Computed values

optB88-vdW//rev-vdW-DF2 gives Ru(Me-amd) adsorbed on Al/Ru-terminated RuAl(110) (Me-amd: N,N'-dimethylacetamidinate) (remark: the same calculation in rev-vdW-DF2 missed its lab check) a formation energy (against Ru(s), CH4(g), NH3(g) and H2(g)) of 4.01 eV.
B3LYP-D4/C-PCM predicts that the intermediate in the aqueous cleavage of the Si-Br bond of Si(SiH3)3-Br (a cluster model of silicon after a halogen's etch) by HF (6 further explicit waters, etchant at 1 mol/L, associative path; at this point: adduct) has a Si-Br distance (bond to the leaving group) of 2.895 Å, a Si-F distance (new bond) of 1.747 Å and an angle between the new bond and the bond to the leaving group of 180 degrees.
r²SCAN ΔSCF on r²SCAN+rVV10 geometries predicts that a surface Ti atom (bonded to 8 Si, and to Cl of the adsorbate; 0.1 Å above the adsorbate-free surface's top heavy atom; one of 2 alike) beside intact adsorbed WCl5 on bare C54-TiSi2(001) (coverage 0.64 per nm²) (remark: its lab check passed, but had no case like this; the thin slab distorts; the surface is metastable, as it has a lower form; at best metastable, as a reacted form is lower) has a core-level Ti 2p3/2 binding-energy shift (relative to the substrate's own line) of 0.70 eV, an initial-state part of the Ti 2p3/2 shift (relative to the substrate's own line) of 1.05 eV and a final-state (screening) part of the Ti 2p3/2 shift (relative to the substrate's own line) of -0.35 eV.
RPBE//rev-vdW-DF2 gives Zn(C2H5)2(a) → Zn(C2H5)(a) + C2H5(a) on zinc-precovered ruthenium (0001) at 15.7 Zn nm⁻² (1.02 nm² cell) (remark: the clean surface's value is doubtful) an energy of the transition state less that on the clean surface, both relative to the gas of 0.59 eV.
RPBE//rev-vdW-DF2 gives the reaction Al(Me-amd)* → Al* + Me-amd* on Al-terminated NiAl(100) (Me-amd: N,N'-dimethylacetamidinate) an activation barrier from the adsorbed reactant of 0.64 eV.
PW6B95-D3(BJ)//ωB97X-D3(BJ) gives the gas-phase reaction of Al(CH3CH(CH3)O)(CH3)2 with PH3 to form Al(CH3CH(CH3)O)(CH3)(PH2) and CH4 a reaction enthalpy at 298 K of -51.7 kJ/mol.
HSE06 gives the oxygen-vacancy pair (ON–VN) in β-trisilicon tetranitride (P6_3/m) (on the N site with 3 Si neighbours at a mean 1.73 Å and the N site with 3 Si neighbours at a mean 1.74 Å, net spin 0 μB at charge 0 and 1 μB at charge -1, in a metastable form at charge 0) (remark: from an extrapolated curve; such barriers missed their lab check, and real ones can be far lower) a classical capture barrier from the configuration-coordinate curves (electron capture at charge 0) of 0.44 eV.
PBEsol predicts that polar orthorhombic (Pca21) Hf0.5Zr0.5O2 with Ti on 12.5% of the cation sites (clamped to the polar phase's (111) plane at -2% biaxial strain, in its own lowest orientation, one quasi-random Hf14Zr14Ti4O64 cell) (remark: not checked against measurements) has an energy relative to the polar Pca21 film of -0.5 meV per formula unit.
PBEsol on HSE06 geometries gives the silicon-silicon pair (SiHf–SiHf) in hafnium zirconate (HfZrO4) (Pc) (polar orthorhombic phase, Hf and Zr in alternate (001) planes, charge -1, spin 1/2, about C1 symmetry) (remark: this charge is never the stable one) a net spin on all the Hf atoms of 0.16 electrons, a net spin on all the O atoms of 0.29 electrons, a net spin on all the Si atoms of 0.00 electrons and a net spin on all the Zr atoms of 0.55 electrons.
PBEsol ΔSCF on r²SCAN+rVV10 geometries gives a surface Ta atom (bonded to 5 N, and to 2 C of the adsorbate; 0.1 Å below the adsorbate-free surface's top heavy atom; one of 2 alike) beside intact adsorbed dicobalt hexacarbonyl tert-butylacetylene on bare cubic TaN(100), distorted (coverage 0.65 per nm²) (remark: its lab check passed, but had no case like this; the thin slab distorts; the surface is metastable, as it has a lower form; a lower magnetic state wasn't used; partly dissociated, with a bond stretched by over 18%; the slab is probably too thin, so it may be 0.4 eV off; its calibration, in a metal, may not carry over) a core-level Ta 4f7/2 binding energy (from the Fermi level, calibrated to one measured line) of 23.74 eV.
HSE06 on r²SCAN geometries gives an O atom (bonded to 2 In and 1 Ga; 3.46 Å from the defect) at interstitial H (charge -1; as a hydroxyl; nearest metals Ga at 2.4 Å, Ga at 2.6 Å, In at 2.6 Å, Ga at 2.7 Å and In at 3.0 Å) in amorphous indium gallium oxide with an atomic In:Ga ratio of 1:2 (remark: such values missed their lab check; a learned potential made the glass; metals trap two of the electrons, and in HSE06 such forms are almost never as stable as charge +1) a quadrupole coupling C_Q of ¹⁷O of 4.80 MHz.
HSE06 predicts that Ga on Mg's site next to a vacancy of Mg in MgO (Fm-3m) (charge +2, spin 3/2, about C2v symmetry, nucleus: Ga with 6 O at 1.97 to 2.10 Å, part of the defect, 3.58 Å from the atom with the most spin) has a quadrupole coupling eQVzz/h of ⁶⁹Ga of -6.13 MHz, a field-gradient asymmetry η of 0.47 and a net spin on the atom (in its Voronoi cell) of -0.001 electrons.
ωB97X-D3(BJ) gives the reactant complex of the gas-phase abstraction Ru(dmbd)(CO)3 + F → Ru(CH3C(CH2)C(CH2)CH2)(CO)3 + HF (doublet; dmbd: 2,3-dimethylbutadiene) an entropy at 298 K and 1 bar relative to the separated reactants of -110.7 J/(mol K), a Ru-F distance (additional bond between the two reactants) of 2.07 Å, a Ru-F Mayer bond order (additional bond between the two reactants) of 0.56, a total Hirshfeld charge on the first reactant's atoms of 0.39 e and a net spin population on the first reactant's atoms of 0.96.
r²SCAN with HSE06 band edges gives Pd on Al's site in YAl3N4 (Cm) (an ordered alloy, on the 2a site with 4 N neighbours at a mean 1.95 Å) (remark: less sure for a partly filled d or f shell; an unsure finite-size correction; the host's gap may be too narrow) a transition level above valence band (+3/+2) of 0.55 eV and a transition level below conduction band (+3/+2) of 3.17 eV.
rev-vdW-DF2 predicts that CH3CH(CH3)CH3 on η2-CuAl(001), Al/Cu termination, axes chosen so that b < c < a has a C-C bond length within the adsorbate of 1.53 Å.
r²SCAN+rVV10//rev-vdW-DF2 gives the reaction CH3CH* + O* → CH3C* + OH* on Ir(100) (remark: not checked against measurements) a reaction energy (each species adsorbed separately) of -0.96 eV.
r²SCAN on HSE06 geometries predicts that the hafnium-lanthanum pair (HfAl–LaAl) in alpha-aluminium oxide (R-3c) (charge +2, spin 1/2, about C1 symmetry, nucleus: O with 4 Al at 1.83 to 1.97 Å, 2.73 Å from the atom with the most spin) has a quadrupole coupling eQVzz/h of ¹⁷O of 1.97 MHz and a net spin on the atom (in its Voronoi cell) of 0.032 electrons.
RPBE predicts that an yttrium adatom on hafnium (0001) (remark: the same calculation in r2SCAN+rVV10 missed its lab check on metal adatoms; the slab's magnetism may be an artefact) has an adsorption energy from the free atom (negative if bound) of -3.926 eV.
optB88-vdW//rev-vdW-DF2 predicts that CoCl2 adsorbed on Al/Co-terminated CoAl(110) precovered with 14.3 Al per nm² (0.91 nm² cell) (remark: the same calculation in rev-vdW-DF2 missed its lab check on clean surfaces; an adsorbed state may be short-lived; it may split as it lands) has an adsorption energy (negative if bound) of -4.62 eV.
HSE06 ΔSCF on r²SCAN+rVV10 geometries gives a C atom (in C2H6Ga; bonded to 3 H and Ga; one of 2 alike) of the adsorbed product of the step O-H* + GaMe3 → O-GaMe2* + CH4 on Si(100)-(2×1), with one OH and one H on each dimer, and every OH on the same side of the row (coverage 0.85 per nm²) (remark: not checked against measurements; the surface is metastable, as it has a lower form; the product may have lower forms) a core-level C 1s binding-energy shift (relative to C bonded to 3 H and Ga in gaseous GaMe3) of -1.23 eV.
r²SCAN molecular dynamics predicts that the recoil ejection of GeO from the surface of initially bare Ge(100), with buckled dimers (p(2×2)), then modified (added O: 1.6 per nm²) (kick along the outward normal to the group GeO as a whole with ligands that it shared with its neighbours, which has 3 Ge-Ge, 1 Ge-O and 1 O-Ge bonds to the surface and whose Ge lies 0.82 Å below the highest atom, 1.28 nm² cell at 0 K, one trajectory after a recoil of 6.565 eV) has a magnetic moment within the GeO's atomic spheres (at 180.13 fs) of 0.00 μB and a magnetic moment within the GeO's atomic spheres (at 237.76 fs) of 0.00 μB.
TASK predicts that interstitial O near the interface of orthorhombic Hf0.5Zr0.5O2(100) on amorphous SiO2 (4.4 Å into the amorphous SiO2 from interface 1, bonded to 2 Si at charge 0, bonded to 2 Si at charge -2) (remark: one site in one model; shallow levels aren't counted; the defect moves or rebonds away from this site; its depth differs with its charge) has a stable charge with the Fermi level at the VBM of orthorhombic Hf0.5Zr0.5O2 of 0.00 e and a stable charge with the Fermi level at the CBM of orthorhombic Hf0.5Zr0.5O2 of -2 e.
HSE06 on r²SCAN+rVV10 geometries predicts that polar Pca2₁ ZrO2 with cation-site Gd and anion-site F fractions of 12.5% and 6.25% respectively (stress-free, one quasi-random Zr28Gd4O60F4 cell, uniform polarization reversal with the polar and spacer layers swapping roles) (remark: 4f levels left out) has a computed band gap (at the transition state) of 5.48 eV.
PBEsol predicts that the band of the symmetric Si-C stretch of CH3 bonded to Si (mixed with the symmetric Si-O stretch of O bonded to two Si; one mode per cell) at the reacting site before the step O-SiMe3* + AlMe3 → O-AlMe2* + SiMe4 (earlier: SiMe3(NMe2) binds at O-H and loses NMe2 as HNMe2) on low-cristobalite SiO2(101) (single-silanol coverage: 4.9 nm⁻²) (1.6 nm² cell) (remark: such values missed their lab check in r2SCAN+rVV10; less sure, as it couples to atoms that were held) has a harmonic wavenumber of 586 cm-1.